| formula | case | theory | remark | result |
|---|---|---|---|---|
| HBr* on Si-terminated HfSi(210) (cell axes b < c < a) | - | detailed balance with unit sticking on r²SCAN+rVV10//rev-vdW-DF2 | the same calculation in rev-vdW-DF2 missed its lab check on binding energies | log10 of the desorption rate constant in s⁻¹ at 200 °C 8.3; log10 of the desorption rate constant in s⁻¹ at 300 °C 9.3; log10 of the desorption rate constant in s⁻¹ at 400 °C 10.1 |
| metathesis reaction SnHCl$_3$ + SiH$_4$ → SnH$_2$Cl$_2$ + SiH$_3$Cl in the gas phase | - | transition-state theory with Eckart tunneling on CCSD(T)//ωB97X-D3(BJ) | not checked against measurements; its basis overbinds saddles with such heavy atoms, so the barrier is probably too low | log₁₀ of the second-order rate constant (cm³ molecule⁻¹ s⁻¹) in the infinite-pressure limit at 100 °C -33.8; log₁₀ of the second-order rate constant (cm³ molecule⁻¹ s⁻¹) in the infinite-pressure limit at 200 °C -29.4; log₁₀ of the second-order rate constant (cm³ molecule⁻¹ s⁻¹) in the infinite-pressure limit at 300 °C -26.5; log₁₀ of the second-order rate constant (cm³ molecule⁻¹ s⁻¹) in the infinite-pressure limit at 400 °C -24.4 |
| reaction Cu(hfac)(cod)* → Cu(cod)* + hfac* on Al/Cu-terminated θ-CuAl2(101) | cod: 1,5-cyclooctadiene, hfac: hexafluoroacetylacetonate | harmonic transition-state theory on rev-vdW-DF2 | this method missed its lab check on barriers; it probably has a faster way to split | log10 k$_f$(200 °C) in s⁻¹ 9.5; log10 k$_f$(300 °C) in s⁻¹ 10.2; log10 k$_f$(400 °C) in s⁻¹ 10.7; log10 of the fraction of gas-phase collisions with the surface that lead to reaction at 300 °C 0.0 |
| BH$_2$Cl* → BH$_2$* + Cl* on Rh(100) | - | rev-vdW-DF2 | - | breaking B-Cl bond distance at the TS 2.29 Å; imaginary frequency of the transition state (magnitude, rigid slab) 173 cm⁻¹; net atomic Bader charges summed over the adsorbate in the transition state -0.21 e; ΔZPE‡ (forward) -0.02 eV |